Calculated properties

When an O atom (bonded to 1 In, 1 Ga and 1 Zn; 3.61 Å from the defect) at an O vacancy (charge +2; the missing O was bonded to 2 In and 2 Zn; nearest metals Zn at 2.3 Å, Zn at 3.1 Å, In at 3.1 Å and In at 3.2 Å) in low-density amorphous InGaZnO4 (5.24 g/cm³) is calculated with HSE06 on r2SCAN geometries (remark: such values missed their lab check; a learned potential made the glass), the ¹⁷O C_Q is -5.22 MHz.